Simulation summary

cuprite Cu2O, Ti_{Cu} by HSE06 => minimum Ti–O interatomic distance in charge state 0 1.75 angstrom, magnitude of the Ti displacement from its lattice site for defect charge 0 0.56 angstrom